DFT results

PET-OMat-S (machine-learned potential) gives rhombohedral Cs₄Ag₄Tl₄BiSb₃ (R3m, rhombohedral) a compression modulus of 18 GPa.
MACE-MPA-0 (machine-learned potential) gives Ta5WCr4 (P4/mmm) a compression modulus of 256 GPa.
DFT (r2SCAN) gives orthorhombic Ca₂CdTe₃ (Immm, orthorhombic) a compression modulus of 43 GPa.
DFT (PBEsol) gives cubic Mg₂Ta₂O₇ (Fd3̄m, cubic) a compression modulus of 144 GPa.
hybrid DFT (HSE06) gives trigonal SrMgAg₂In₂ (P3̄m1, trigonal) a compression modulus of 45 GPa.
DFT (PBEsol) gives monoclinic Ru₄Pt₂NiAl₇ (C2/m, monoclinic) a compression modulus of 213 GPa.
SevenNet-l3i5 (machine-learned potential) predicts that rhombohedral PtAl (R3̄m, rhombohedral) (in the PtCu lattice) has a compression modulus of 268 GPa.
PET-OMat-S (machine-learned potential) predicts that tetragonal MnCo₂Ni (I4̄m2, tetragonal) has a compression modulus of 131 GPa.